Ga3PSb2 in P3m1, +4.5% shear strain between [0001] and [11-20] | HSE06 | strain energy Es: 5.742 meV atom⁻¹ | shear component of the stress tensor: 1.572 GPa